Calculated properties

* Si vacancy near the SiO₂/relaxed Si₀.₅Ge₀.₅(001) interface, 0.8 Å into the Si0.5Ge0.5 from interface 2, at a site bonded to 1 Ge + 2 O + 1 Si: DFT (r2SCAN) (remark: one site in one model; the defect moves or rebonds away from this site; the same calculation in HSE06 missed its lab check) thermodynamic charge-state transition energy (-1/-2) from the valence band top of Si₀.₅Ge₀.₅ 0.41 eV